Simulation summary

Y8P4S3 [C2/m] by r2SCAN meta-GGA => heat of formation -2.0 eV atom⁻¹
Fe5Si2B [I4/mcm] by r2SCAN meta-GGA => solar absorptance α_s (flat surface) 44 %, daylight transmittance at a film thickness of 10 nm 23 %, plasmonic FOM (−Re ε/Im ε) at 633 nm 0.00, power reflection coefficient at 633 nm 54 %